compound & symmetry & case & theory & remark & result \\
\hline
Mo & Im$\bar{3}$m & Cu_Mo–S_Mo defect pair, 108-site cell, d = 2.96 Å (sites 2.73 Å apart), no host neighbours in common & PBEsol on rescaled r²SCAN geometries & the same calculation in r2SCAN missed its lab check on indium's pairs in Cu and Ag & binding energy E$_b$ (positive values indicate an attractive interaction) 0.084 eV \\
non-crystalline HfAl$_2$O$_5$ & - & reaction Hf-O + H2 → Hf-H + H-O of one molecule with one Hf-O bond, lowest value found among bonds of this type & rev-vdW-DF2 on r²SCAN+rVV10 geometries & barely checked against measurements; a learned potential made the glass; probably about 0.2 eV too low, to judge by coupled cluster on molecules; the search is unsure in glasses with a metal; the attacked bond doesn't fully break & TS energy (relative to the isolated molecule and bare glass) 1.34 eV \\
amorphous multicomponent oxide with In, Ga and Zn cations in a mole ratio of 1:2:1 & - & O atom (bonded to 1 In, 1 Ga and 1 Zn; 3.27 Å from the defect) at an O vacancy (charge +2; the missing O was bonded to 1 In and 2 Ga; nearest metals Ga at 2.1 Å, Ga at 2.3 Å, In at 3.2 Å, In at 3.4 Å and Ga at 3.5 Å) & r2SCAN & not checked against measurements; a learned potential made the glass; the structure isn't a minimum in HSE06; includes a lasting rearrangement of the glass; without the cell's charged background, about 0.2 eV higher per unit of positive charge; with the core hole its sign may differ & O 1s binding energy shift in the initial-state approximation, relative to the O mean in the pristine film -0.16 eV; initial-state O 1s core-level binding energy shift relative to the same atom in the defect-free structure 0.36 eV \\
In–As bond cleavage in In(OH)$_2$(H$_2$O)-AsH$_2$ (a cluster model of InAs) by HF in aqueous solution & - & 6 additional explicit water molecules, 1 M etchant, alternative to the lowest pathway found, incoming group binds to the metal first & PBE0-D3(BJ)/SMD//B3LYP-D4 & this method missed its lab check; rough, as a constrained structure stands in for a saddle; the metal has fewer neighbors than in many solids, so may react far more easily than its film; the metal may hold too few waters; ωB97M-V's barriers on metals are below measured ones & Gibbs free energy barrier at 25 °C (largest rise from the reactants or any preceding minimum) 82.6 kJ/mol \\